First-principles data

6R-PbI2 (R-3m) by r2SCAN+rVV10 → minimum optical phonon frequency at q = 0 60 cm⁻¹, highest zone-centre phonon wavenumber with the longitudinal-optical (LO) correction 125 cm⁻¹, smallest eigenvalue of the total (electronic + ionic) static dielectric tensor 5.52
Cs3Na3Lu2F12 (Ia-3d) by DFT-r2SCAN (remark: without LO-TO splitting) → highest-frequency Γ mode without LO–TO splitting 474 cm⁻¹